At the r²SCAN level, Ag substituting for Co at the coincidence interface of Si-terminated CoSi2(111) with Ta-terminated WC-type TaN(0001) (one solute atom per 0.86 nm², matched at 7:12 surface cells, rotated by 10.9°, TaN strained by -2.2% and -2.2%) (remark: not checked against measurements; an idealized interface, with no sites tried inside the TaN; the conductor would break within itself first) shows a free-surface segregation energy from a substitutional site in bulk CoSi2 (negative if bound) (solute on the TaN fracture surface) of -1.64 eV.